DFT results

r²SCAN+rVV10 predicts that K3MoO(SH)S3 in Pmn21 has a field gradient Vzz (Mo) of -1.96 ×10²¹ V/m², a field gradient's asymmetry (Mo) of 0.78, a quadrupole coupling size (Mo) of 1.04 MHz, a highest NQR line (Mo) of 0.285 MHz, a field gradient Vzz (O) of -0.59 ×10²¹ V/m² and a field gradient's asymmetry (O) of 0.69. r²SCAN+U gives ULiNaF6 in P4_2nm a quadrupole coupling size (Li) of 0.029 MHz and a highest NQR line (Li) of 0.016 MHz. r²SCAN predicts that TiCrAgS4 in P2_1/m has a magnetic moment of 0.00 μB/atom. r²SCAN predicts that Nb2CSe in P6_3/mmc has a formation energy of -0.78 eV/atom. r²SCAN+rVV10 predicts that GaAg2Te3 in Cc has a plasma frequency of 2.43 eV, a rms Fermi velocity of 3.80 ×10⁵ m/s, a resistivity times mean free path of 34.3 ×10⁻¹⁶ Ω m², a lowest plasma frequency of 2.08 eV, a highest plasma frequency of 2.79 eV and a resistivity times mean free path along best axis of 25.2 ×10⁻¹⁶ Ω m². r²SCAN gives V6SiC4 in Cmcm an interband ε2 (0.5 eV) of 79, an interband ε2 (0.75 eV) of 68, an interband ε2 (1 eV) of 49, an interband ε2 (1.25 eV) of 36, an interband ε2 (1.5 eV) of 27 and an interband ε2 (2 eV) of 18. r²SCAN+U gives RuCuBiO5 in C2/c a magnetic moment of 0.00 μB/atom. r²SCAN gives ZrY3Li3Se8 in R-3m a calculated band gap of 1.56 eV. r²SCAN predicts that LaPdCu in P-6m2 has a calculated band gap of 0.00 eV. r²SCAN gives Ca3Ni8Cu in R-3m a states at the Fermi level of 0.67 per eV per atom. r²SCAN+rVV10 shifted to the HSE06 gap gives C11H16O2 in P21 a refractive index at long wavelengths of 1.68, an electronic permittivity of 2.83, a refractive index at 589 nm of 1.71, a birefringence at long wavelengths of 0.124, a birefringence at 589 nm of 0.139 and a Abbe number of 33. r²SCAN predicts that Zr6CN2 in P-31m has a mean Bader basin volume (Zr) of 18.4 Å³, a mean Bader basin volume (C) of 14.6 Å³ and a mean Bader basin volume (N) of 12.6 Å³. r²SCAN+rVV10 predicts that Li2PbI4 in C2/m has a field gradient Vzz (Li) of 0.055 ×10²¹ V/m², a field gradient's asymmetry (Li) of 0.75, a quadrupole coupling size (Li) of 0.054 MHz, a highest NQR line (Li) of 0.029 MHz, a field gradient Vzz (Pb) of 3.39 ×10²¹ V/m² and a field gradient's asymmetry (Pb) of 0.39. r²SCAN gives Al2Zn2La in I4/mmm a mean Bader charge (La) of 1.42 e, a mean Bader charge (Zn) of -1.29 e and a mean Bader charge (Al) of 0.58 e. r²SCAN gives PtMg11La in C2/m a bulk modulus of 48 GPa. r²SCAN gives Sn2Y4C in I4/mmm a volume of 26.1 Å³/atom.